Simulation summary

r²SCAN+D4 predicts that Ga2Se3 (gallium sesquiselenide) (space group P2_1/m) has a computed direct gap Eg^dir of 1.15 eV. As measured, Ga2Se3 (α, sphalerite, F-43m) has a smallest direct gap of 2.1 eV. LDA predicts that alpha-CoSn3 has a V/N of 19.6 A^3/atom. r²SCAN gives the (100) facet of quadruple perovskite LaCu3Fe4O12 a surface energy of 1.31 J m-2. r²SCAN+rVV10 gives wurtzite cadmium monosulfide (space group P6_3mc) a B0 of 63 GPa. When CdS (P63mc) is measured, the bulk modulus is 61.4 GPa (hexagonal, single crystal, 293 K, Reuss value from single-crystal elastic constants). PBEsol predicts that Cu8Sn (space group I4/mmm) has an E_form of 0.02 eV/atom. r²SCANh gives ordered Mg0.9375Zn0.0625SnO3 (space group R3) an E_form of -2.27 eV/atom. r²SCAN+D4 gives ZrTe (zirconium monotelluride) (space group P4/nmm) a magnetic moment of 0.00 μ_B/atom. r²SCAN predicts that the (10-1) facet of Hf15TcO32 (space group Cm) (remark: may be polar) has a surface energy of 1.40 J m-2. DD-RSH-CAM with spin-orbit coupling gives BiMgO3 (space group R3) an offset of the lowest direct gap above the band gap calculated with DD-RSH-CAM of 0.72 eV. r²SCAN+rVV10 predicts that TlCu3S2 (space group C2/m) has a volumetric mass density of 7.25 g/cc, a formation energy with respect to competing phases of 8 meV per atom and a cohesive energy of the solid of 3.77 eV/atom. linear response in r²SCAN gives Zr2TaSi2 (space group P4/mbm) an EPC constant λ calculated with r2SCAN of 0.18. RPBE gives the (110) facet of Heusler Ru2NbAl a RPBE ΔE_ads(*C) of 1.49 eV.